Calculated properties

atomic Si adsorbed on Ru/Si-terminated CsCl-type RuSi(110) precovered with 14.4 Si per nm², periodic surface cell of 0.97 square nanometres by rev-vdW-DF2 (remark: the surface itself rearranges; an adsorbed state may be short-lived) → shortest bond from adsorbate Si to surface Si 2.31 Å
3-atom Ag cluster on clean Si(100), p(2×2) asymmetric-dimer reconstruction, most stable cluster geometry obtained, surface reaction not included by PBEsol (remark: the same calculation in r2SCAN+rVV10 missed its lab check; may include a change of the surface itself) → binding energy per atom against isolated adatoms (positive if bound) 0.05 eV, energy to detach one atom as an isolated adatom 0.10 eV
gas-phase dissociation W(O)Et4⁺ (rearranged) → W(O)Et3⁺ + C2H5 by ωB97M-V//ωB97X-D3(BJ) (remark: not checked against measurements) → dissociation energy at 0 K 1.17 eV
gas-phase dissociation NbF5(OMe2) → NbF5 + Me2O by r2SCAN-D4//ωB97X-D3(BJ) (remark: not checked against measurements) → bond dissociation energy at 0 K 0.96 eV